First-principles data

Crystal  Space group  Theory  Result
Tl2CuNbS4  Fddd  r²SCAN+rVV10  shortest Nb–S distance 2.28 angstrom; shortest Cu–S distance 2.32 angstrom; shortest Tl–S distance 3.31 angstrom
Ba2Mg4AuGe3  P-4m2  r2SCAN  shortest Mg–Ge distance 2.69 angstrom; shortest Mg–Au distance 2.72 angstrom; shortest Ba–Au distance 3.58 angstrom
CsAs2Te4  P1  r²SCAN+rVV10  shortest As–Te distance 2.56 angstrom; shortest Cs–As distance 3.71 angstrom; shortest Cs–Te distance 3.75 angstrom
Hf2MnGa2  C2/m  r2SCAN  shortest Mn–Ga distance 2.42 angstrom; nearest-neighbour Ga–Ga distance 2.46 angstrom; shortest Hf–Ga distance 2.76 angstrom
Ba2Au3Bi  Fmmm  r2SCAN  nearest-neighbour Au–Au distance 2.77 angstrom; shortest Au–Bi distance 2.88 angstrom; shortest Ba–Au distance 3.48 angstrom; shortest Ba–Bi distance 3.62 angstrom
Ca3Rh(CN)3  P63/m  r2SCAN  shortest C–N distance 1.23 angstrom; shortest Rh–C distance 1.89 angstrom; shortest Ca–N distance 2.37 angstrom
Sc2Ni2Zn  P4/mbm  r2SCAN  nearest-neighbour Ni–Ni distance 2.41 angstrom; shortest Sc–Ni distance 2.56 angstrom; shortest Ni–Zn distance 2.68 angstrom
C9H6Cd2Cl3N7  P21  r²SCAN+rVV10  shortest C–H distance 1.08 angstrom; nearest-neighbour N–N distance 1.30 angstrom; shortest C–N distance 1.31 angstrom; nearest-neighbour C–C distance 1.38 angstrom; shortest Cd–N distance 2.34 angstrom; shortest H–Cl distance 2.44 angstrom
C5H9NO2PbS  P21  r²SCAN+rVV10  shortest N–H distance 1.03 angstrom; shortest H–C distance 1.09 angstrom; shortest C–O distance 1.24 angstrom; nearest-neighbour C–C distance 1.52 angstrom; shortest C–S distance 1.86 angstrom; shortest N–Pb distance 2.47 angstrom
C15H15N3O5Zn  P-1  r²SCAN+rVV10  shortest N–H distance 1.02 angstrom; shortest H–C distance 1.08 angstrom; shortest C–O distance 1.23 angstrom; shortest N–C distance 1.33 angstrom; nearest-neighbour C–C distance 1.38 angstrom; shortest Zn–O distance 1.98 angstrom
TlInF6  P-31c  r2SCAN  shortest In–F distance 2.08 angstrom; shortest Tl–F distance 2.17 angstrom
K3CeSc2S6  C2/m  r2SCAN  shortest Sc–S distance 2.64 angstrom; shortest Ce–S distance 2.83 angstrom; shortest K–S distance 3.08 angstrom
Ga2Po5  I4/m  r²SCAN+rVV10  shortest Ga–Po distance 2.75 angstrom; nearest-neighbour Po–Po distance 3.19 angstrom
Ag3FeO4  I-42m  r²SCAN+U  shortest Fe–O distance 1.83 angstrom; shortest Ag–O distance 2.23 angstrom
RuI2Cl  Amm2  r²SCAN+rVV10  shortest Ru–Cl distance 2.37 angstrom; shortest Ru–I distance 2.65 angstrom
CsPbPuI6  P312  r²SCAN+rVV10  shortest Pu–I distance 3.11 angstrom; shortest Pb–I distance 3.22 angstrom; shortest Cs–I distance 3.76 angstrom
Zr4Pd2In5  P2/m  r2SCAN  nearest-neighbour Pd–Pd distance 2.75 angstrom; shortest Zr–Pd distance 2.81 angstrom; shortest Pd–In distance 2.83 angstrom; nearest-neighbour In–In distance 2.95 angstrom
Ba3SrPt  C2/m  r²SCAN+rVV10  shortest Sr–Pt distance 3.02 angstrom; shortest Ba–Pt distance 3.06 angstrom
LaMg2Rh  Cmcm  r2SCAN  shortest La–Rh distance 2.59 angstrom; shortest Mg–Rh distance 2.77 angstrom
Zr5C4  R-3m  r2SCAN  shortest Zr–C distance 2.25 angstrom
RbPu2Cl7  Cmmm  r²SCAN+rVV10  shortest Pu–Cl distance 2.70 angstrom; shortest Rb–Cl distance 3.67 angstrom
Ti5Ge2As2  Cmce  r2SCAN  nearest-neighbour Ge–Ge distance 2.55 angstrom; shortest Ti–As distance 2.58 angstrom
Y3Co2Ga  P4/mmm  r2SCAN  shortest Y–Co distance 2.92 angstrom; shortest Y–Ga distance 3.08 angstrom
Ag2GaAsSe4  I-4  r²SCAN+rVV10  shortest Ga–Se distance 2.42 angstrom; shortest As–Se distance 2.60 angstrom; shortest Ag–Se distance 2.62 angstrom